Computed values

compound; space group; functional; bulk modulus B [GPa]
Sc18Hf4Zn41; #1; r²SCAN; 89